DFT results

tetragonal CaMn2Si2 (I4/mmm); GGA-PBE; average volume per atom 16.2 Å³ per atom
FeVO3 (P-1); r²SCAN+U; average volume per atom 10.4 Å³ per atom